First-principles data

La2NiSi (No. 38) by r2SCAN meta-GGA → D_calc 6.26 g cm⁻³, formation energy ΔE_cp relative to the most competing phases 33 meV atom⁻¹, energy of cohesion 4.87 eV atom⁻¹, total density of states (TDOS) at E_F 0.66 per eV per atom
Mg6ZnAlSbTe7 (No. 6) by r²SCAN+rVV10 → D_calc 4.05 g cm⁻³, formation energy ΔE_cp relative to the most competing phases 25 meV atom⁻¹, energy of cohesion 3.13 eV atom⁻¹
InGaO3 (No. 62) by r2SCAN meta-GGA → D_calc 6.27 g cm⁻³, formation energy ΔE_cp relative to the most competing phases 1 meV atom⁻¹, energy of cohesion 4.72 eV atom⁻¹
Mn2GaO6 (No. 60) by r2SCAN meta-GGA → D_calc 5.46 g cm⁻³, formation energy ΔE_cp relative to the most competing phases 90 meV atom⁻¹, energy of cohesion 4.76 eV atom⁻¹
LaCo2Al3 (No. 191) by r2SCAN meta-GGA → D_calc 5.47 g cm⁻³, formation energy ΔE_cp relative to the most competing phases 148 meV atom⁻¹, energy of cohesion 4.39 eV atom⁻¹, total density of states (TDOS) at E_F 0.61 per eV per atom
MoGa6Al7Sb6As7O (No. 1) by r²SCAN+rVV10 → D_calc 4.76 g cm⁻³, energy of cohesion 3.60 eV atom⁻¹
Cs2TcO3F3 (No. 36) by r²SCAN+rVV10 → D_calc 4.80 g cm⁻³, formation energy ΔE_cp relative to the most competing phases 21 meV atom⁻¹, energy of cohesion 4.53 eV atom⁻¹
zeta-divanadium pentoxide by r2SCAN meta-GGA → D_calc 3.46 g cm⁻³, formation energy ΔE_cp relative to the most competing phases 35 meV atom⁻¹, energy of cohesion 5.81 eV atom⁻¹ [experiment: V2O5 (Pmmn): density = 3.357 g/cm³, cohesive energy = 5.56 eV per atom]
NaTaS2 (P-6m2) by r2SCAN meta-GGA → D_calc 6.26 g cm⁻³, formation energy ΔE_cp relative to the most competing phases 14 meV atom⁻¹, energy of cohesion 5.09 eV atom⁻¹
NaSr2LaBe8N8 (No. 89) by r2SCAN meta-GGA → D_calc 3.77 g cm⁻³, formation energy ΔE_cp relative to the most competing phases 11 meV atom⁻¹, energy of cohesion 5.04 eV atom⁻¹
NaLi2Mg2Hf4B10 (No. 156) by r2SCAN meta-GGA → D_calc 6.26 g cm⁻³, energy of cohesion 5.71 eV atom⁻¹, total density of states (TDOS) at E_F 0.155 per eV per atom
Sr5V3O13 (No. 176) by r2SCAN meta-GGA → D_calc 4.07 g cm⁻³, formation energy ΔE_cp relative to the most competing phases 20 meV atom⁻¹, energy of cohesion 5.89 eV atom⁻¹
SiCH2 (No. 156) by r2SCAN meta-GGA → D_calc 1.66 g cm⁻³, formation energy ΔE_cp relative to the most competing phases 60 meV atom⁻¹, energy of cohesion 4.42 eV atom⁻¹
Al2Ge2O7 (No. 14) by r2SCAN meta-GGA → D_calc 4.14 g cm⁻³, energy of cohesion 5.60 eV atom⁻¹
ThCoNiH2 (No. 194) by r2SCAN meta-GGA → D_calc 9.95 g cm⁻³, formation energy ΔE_cp relative to the most competing phases 85 meV atom⁻¹, energy of cohesion 4.33 eV atom⁻¹, total density of states (TDOS) at E_F 0.27 per eV per atom
NdYBI2Br6 (No. 1) by r2SCAN meta-GGA → D_calc 3.49 g cm⁻³, formation energy ΔE_cp relative to the most competing phases 42 meV atom⁻¹
Rh2TiTe6 (No. 162) by r²SCAN+D4 → D_calc 7.22 g cm⁻³, formation energy ΔE_cp relative to the most competing phases 93 meV atom⁻¹, total density of states (TDOS) at E_F 0.50 per eV per atom
Ca2MnWO6 (P21/c) by r²SCAN+U → D_calc 5.72 g cm⁻³, formation energy ΔE_cp relative to the most competing phases -17 meV atom⁻¹
RbScTeSe (No. 160) by r²SCAN+rVV10 → D_calc 4.63 g cm⁻³, formation energy ΔE_cp relative to the most competing phases 16 meV atom⁻¹, energy of cohesion 4.22 eV atom⁻¹
ReTeSe (No. 2) by r²SCAN+rVV10 → D_calc 9.30 g cm⁻³, energy of cohesion 4.70 eV atom⁻¹
magnesium difluoride (No. 164) by r²SCAN+rVV10 → D_calc 2.97 g cm⁻³, energy of cohesion 4.93 eV atom⁻¹ [experiment: MgF2 (P42/mnm): cohesive energy = 4.91 eV per atom (heats of formation); MgF2 (sellaite, P42/mnm): density = 3.148 g/cm³ (artificial material)]
Ta4V3WSi16 (No. 16) by r2SCAN meta-GGA → D_calc 7.60 g cm⁻³, formation energy ΔE_cp relative to the most competing phases 69 meV atom⁻¹, total density of states (TDOS) at E_F 0.28 per eV per atom
AgAuPbSn4Bi (No. 82) by DFT (PBEsol) → D_calc 9.46 g cm⁻³, formation energy ΔE_cp relative to the most competing phases 151 meV atom⁻¹, total density of states (TDOS) at E_F 0.47 per eV per atom
NiMn2TiO6 (No. 148) by r²SCAN+U → D_calc 5.08 g cm⁻³, formation energy ΔE_cp relative to the most competing phases 28 meV atom⁻¹
PbTaO2N (No. 144) by r2SCAN meta-GGA → D_calc 10.66 g cm⁻³, formation energy ΔE_cp relative to the most competing phases 101 meV atom⁻¹, energy of cohesion 6.05 eV atom⁻¹
magnesium silicon diphosphide (No. 33) by r2SCAN meta-GGA → D_calc 2.26 g cm⁻³, formation energy ΔE_cp relative to the most competing phases -75 meV atom⁻¹, energy of cohesion 3.81 eV atom⁻¹ [experiment: MgSiP2 (chalcopyrite, I-42d): density = 2.296 g/cm³ (X-ray)]
calcium magnesium nitride (No. 164) by r2SCAN meta-GGA → D_calc 2.97 g cm⁻³, formation energy ΔE_cp relative to the most competing phases -48 meV atom⁻¹, energy of cohesion 4.00 eV atom⁻¹
NaAg7MnGa7O8S8 (No. 1) by r2SCAN meta-GGA → D_calc 4.86 g cm⁻³, formation energy ΔE_cp relative to the most competing phases 95 meV atom⁻¹, energy of cohesion 3.92 eV atom⁻¹
Cu3VTe2Se2 (No. 35) by r²SCAN+rVV10 → D_calc 5.88 g cm⁻³, formation energy ΔE_cp relative to the most competing phases 2 meV atom⁻¹, energy of cohesion 3.86 eV atom⁻¹
LaTa2Ru3 (No. 191) by r2SCAN meta-GGA → D_calc 11.57 g cm⁻³, formation energy ΔE_cp relative to the most competing phases 110 meV atom⁻¹, energy of cohesion 6.74 eV atom⁻¹, total density of states (TDOS) at E_F 0.29 per eV per atom
Ge23WN32 (No. 166) by r2SCAN meta-GGA → D_calc 6.82 g cm⁻³, formation energy ΔE_cp relative to the most competing phases 147 meV atom⁻¹, energy of cohesion 4.51 eV atom⁻¹
GeS2 (P42/nmc) by r²SCAN+rVV10 → D_calc 3.42 g cm⁻³, formation energy ΔE_cp relative to the most competing phases 26 meV atom⁻¹, energy of cohesion 3.76 eV atom⁻¹ [experiment: GeS2 (phase not stated): density = 2.94 g/cm³ (287 K), cohesive energy = 3.63 eV per atom (heats of formation)]